According to EAM (force field), the (110) surface of γ-TiAl (space group P4/mmm) (14.0 Å film) has a surface energy of 1.2 J/m2.
According to MACE-MPA-0 (machine-learned potential), the (001) surface of LiMgN (space group Pnma) (7.5 Å film) has a surface energy of 1.7 J/m2.
According to PBEsol, the (11-20) surface of BaAgBi (space group P63/mmc) (9.8 Å film) has a surface energy of 0.7 J/m2.
At the r2SCAN level, the (10-10) surface of Cd3MgZn2O6 (space group P31m) (10.1 Å film) shows a surface energy of 0.8 J/m2.
At the PBE+D4 level, Cd1 Hg2 S4 Zn1(010) (space group Cm) (t_film = 4.1 Å) (remark: doubtful: it includes the strain energy of another functional's geometry) shows a surface energy of 0.4 J/m2.
At the RPBE level, rutile TiO2(110) (t_film = 13.1 Å) shows a surface energy of 0.2 J/m2. Experiment gives TiO2 (rutile, P42/mnm) a mean surface energy of 2.2 J/m² (anhydrous surface).
At the PET-OMat-S (machine-learned potential) level, La1 Ni1 Si1(110) (space group I41md) (t_film = 5.8 Å) shows a surface energy of 1.1 J/m2.
At the LDA level, the (101) surface of Bi2O2Se (space group I4/mmm) (11.2 Å film) (remark: doubtful: it includes the strain energy of another functional's geometry) shows a surface energy of 0.6 J/m2.
According to PBE, pyrite-type NiAs2(001) (t_film = 5.8 Å) has a surface energy of 0.6 J/m2.
According to PBEsol, Al5 Cu1 Ni1 Pt2(11-20) (space group P3m1) (t_film = 4.0 Å) has a surface energy of 1.4 J/m2.
According to PET-OMat-S (machine-learned potential), α-GeTe(11-20) (t_film = 12.7 Å) has a surface energy of 0.3 J/m2.
According to PBE, O4 Ru1 W1(010) (space group Cmmm) (t_film = 10.2 Å) (remark: doubtful: it includes the strain energy of another functional's geometry) has a surface energy of 1.0 J/m2.
At the PBEsol level, Se1 V1(11-20) (space group P63/mmc) (t_film = 7.3 Å) (remark: not the ground state) shows a surface energy of 0.8 J/m2.
At the PBE level, orthorhombic BaF2(010) (t_film = 4.1 Å) shows a surface energy of 0.3 J/m2. Experiment gives BaF2 (fluorite, Fm-3m) a surface energy of 0.28 J/m² (controlled cleavage).
At the PBE level, Al1 Ga1 N2(11-20) (space group R-3m) (t_film = 5.8 Å) (remark: doubtful: it includes the strain energy of another functional's geometry) shows a surface energy of 2.1 J/m2.
At the PBEsol level, β-cristobalite SiO2(110) (space group I-42d) (t_film = 5.3 Å) shows a surface energy of 1.2 J/m2. In experiments on SiO2 (phase not stated), the mean surface energy is 0.307 J/m² (silica).
At the rev-vdW-DF2 level, AlB2-type LuB2(11-20) (t_film = 8.0 Å) (remark: doubtful: it includes the strain energy of another functional's geometry) shows a surface energy of 2.8 J/m2.
At the PBE level, Al1 Ga1 O3(11-20) (space group R3c) (t_film = 4.9 Å) (remark: doubtful: it includes the strain energy of another functional's geometry) shows a surface energy of 1.5 J/m2.
According to LDA, the (10-10) surface of hcp Ru (space group P63/mmc) (9.3 Å film) has a surface energy of 3.6 J/m2.
At the PBEsol level, Ni1 Si2 Zr1(100) (space group Pmn21) (t_film = 9.6 Å) shows a surface energy of 1.6 J/m2.
At the revPBE+D3(BJ) level, C1 Cl2 N2 Sr2(010) (space group C2/m) (t_film = 10.6 Å) (remark: doubtful: it includes the strain energy of another functional's geometry) shows a surface energy of 0.6 J/m2.
According to RPBE, Ga1 In1 Te2(11-20) (space group R-3m) (t_film = 8.5 Å) (remark: doubtful: it includes the strain energy of another functional's geometry) has a surface energy of -0.1 J/m2.
According to PBE, O6 Si2 Sn1(001) (space group C2/c) (t_film = 10.2 Å) has a surface energy of 1.5 J/m2.
At the PBE level, Co(111) (space group Fm-3m) (t_film = 4.0 Å) (remark: doubtful: it includes the strain energy of another functional's geometry) shows a surface energy of 2.2 J/m2. In the lab, Co (Fm-3m) shows a mean surface energy of 1.95 J/m² (solid at melting point).